Simulation summary

At the r2SCAN level, lanthanum sesquioxide (R-3c, #167) shows a VB1–VB2 splitting of 0.06 eV. According to r2SCAN+U, Mn<sub>2</sub>TiSnO<sub>6</sub> (manganese titanium tin oxide) (R3, #146) has a Mn 3d electron count per atom (filled states) of 5.2, a VBM-referenced center of mass of the occupied Mn 3d partial DOS of -2.25 eV, a Ti 3d electron count per atom (filled states) of 1.9, a VBM-referenced center of mass of the occupied Ti 3d partial DOS of -4.30 eV, a Sn 5s electron count per atom (filled states) of 0.6 and a VBM-referenced center of mass of the occupied Sn 5s partial DOS of -7.68 eV.